Calculations on a neutral zinc vacancy (site 2 of 3) in ordered Mg₀.₂₅Zn₀.₇₅O (space group Cc) (32-atom cell) with r2SCAN meta-GGA yield a net spin magnetisation per cell of 2 μ_B and a max. atomic spin moment m_s of 0.414 μ_B.